Calculations on chalcopyrite GaInP2 (wavelength: 10600) with at 10600 nm, r²SCAN carried to HSE06's gap by Miller's rule yield a maximum phase-matched effective nonlinear coefficient at 10600 nm of 0.00 pm/V, a nonlinear optical figure of merit d²/n³ for phase matching at 10600 nm of 0.00 pm²/V², an orientationally averaged second-order non-linear coefficient d for a 10600 nm pump of 36.44 pm/V and a max. d_SHG (all polarizations parallel, λ = 10600 nm) of 49.79 pm/V.
Calculations on ZnIn2Te4 (space group I-4) (wavelength: 10600) with at 10600 nm, r²SCAN carried to HSE06's gap by Miller's rule yield a maximum phase-matched effective nonlinear coefficient at 10600 nm of 75.65 pm/V, a nonlinear optical figure of merit d²/n³ for phase matching at 10600 nm of 258.05 pm²/V², an orientationally averaged second-order non-linear coefficient d for a 10600 nm pump of 64.21 pm/V and a max. d_SHG (all polarizations parallel, λ = 10600 nm) of 87.73 pm/V.